| formula | symmetry | theory | result |
|---|---|---|---|
| Ti3ZnCN | #164 | r2SCAN meta-GGA | resistivity times mean free path along worst axis 76.1 ×10⁻¹⁶ Ω m² |
| Ni5Zn2Sn | I4/mmm | r2SCAN meta-GGA | resistivity times mean free path along worst axis 12.7 ×10⁻¹⁶ Ω m² |
| LiEuBr4 | #88 | r2SCAN+rVV10 | resistivity times mean free path along worst axis 180 ×10⁻¹⁶ Ω m²; spin polarisation of current 99 % |
| SrRh2Zn5 | Immm | r2SCAN meta-GGA | resistivity times mean free path along worst axis 18.7 ×10⁻¹⁶ Ω m² |
| CuAg3Au2 | #2 | r2SCAN meta-GGA | resistivity times mean free path along worst axis 11.8 ×10⁻¹⁶ Ω m² |
| La5CoAl2 | #55 | r2SCAN meta-GGA | resistivity times mean free path along worst axis 36.1 ×10⁻¹⁶ Ω m² |
| Ca5Mg4Ag | #123 | r2SCAN meta-GGA | resistivity times mean free path along worst axis 14.3 ×10⁻¹⁶ Ω m² |
| BaMnCuAs2 | #119 | r2SCAN meta-GGA | resistivity times mean free path along worst axis 48.0 ×10⁻¹⁶ Ω m²; spin polarisation of current 100 % |